| crystal | space group | system | method | remark | result | expt. |
|---|---|---|---|---|---|---|
| Al4 As1 Ga2 P5 | P3m1 | -4.5% (0001) biaxial strain, out-of-plane dimension fixed | r2SCAN+D3(BJ) | - | energy relative to the unstrained structure 65.69 meV per atom; mean in-plane stress σ∥ (positive = tensile) -12.28 GPa | - |
| D022 VPt3 | I4/mmm | -2% axial strain in the [001] direction | TM | - | D(E) averaged from about 0.2 eV below to about 0.2 eV above EF 0.925 states/eV per atom; average band velocity magnitude at EF 3.086 10⁵ m/s; spin polarization near the Fermi level 35.86 %; largest local magnetic moment (spin contribution) 0.717 Bohr magnetons | unstrained VPt3 (phase not stated): ordered moment = 1 μB (for V, 1.7 K, atomically ordered) |
| IrCo5Ni4 | P3m1 | - | TM | doubtful: it includes the strain energy of another functional's geometry | enthalpy of formation 0.06 eV atom⁻¹ | - |
| C1 Se2 | P42/mnm | 6 GPa | LDA | - | minimum optical phonon frequency ω_min at the Γ point (imaginary modes negative) 47.02 cm^-1 | - |
| Co5 Cr2 Mn1 | Cmmm | - | PBEsol | - | volume 10.2 A^3/atom | - |
| Ba1 Cu2 O2 | I41/amd | +3% axial strain in the [001] direction | r2SCAN | - | energy relative to the unstrained structure 4.071 meV per atom; uniaxial stress (+ tensile, − compressive) 2.645 GPa | - |
| Cu1 S2 Y1 | P-4m2 | - | PBEsol | - | reciprocal of the direction-averaged inverse hole effective mass 1.464 m_0; median optical transition energy 4.160 eV | - |
| C6N6O3 | P21 | at 4 GPa | HISS | - | calculated E_gap 3.88 eV | - |
| He | Fm-3m | 4 GPa | LDA | - | bulk modulus B0 24 GPa | - |
| ordered Sr0.5Ca0.5P2 | C2 | - | r2SCAN | - | calculated E_gap 0.00 eV | - |
| Co1 W1 | Pm-3m | - | PBEsol | not the ground state | D(E) averaged from about 0.2 eV below to about 0.2 eV above EF 1.828 states/eV per atom; average band velocity magnitude at EF 2.820 10⁵ m/s; spin polarization near the Fermi level -39.23 %; elastic tensor component C11 125.2 GPa; elastic tensor component C12 355.6 GPa; elastic tensor component C44 105.5 GPa | - |
| spinel Co3Se4 | - | - | PBEsol+DMFT | - | largest screened d-shell local moment in the paramagnetic phase 0.508 Bohr magnetons; maximum instantaneous local moment of a d shell 1.565 Bohr magnetons; quasiparticle mass renormalization 1.504 | - |
| beta-V2O5 | - | -1% biaxial strain parallel to (001) | rev-vdW-DF2 | doubtful | reciprocal of the direction-averaged inverse hole effective mass 2.752 m_0 | - |
| paramontroseite VO2 | Pnma | - | vdW-DF-C09 | - | magnetization M 0.33 μB/atom | - |
| Ge2 Si7 Sn3 | Cm | - | PBEsol | - | enthalpy of formation 0.10 eV atom⁻¹ | - |
| Er1 O1 Sn1 | P4/nmm | - | MACE-MPA-0 (machine-learned potential) | - | minimum optical phonon frequency ω_min at the Γ point (imaginary modes negative) 12.00 cm^-1 | - |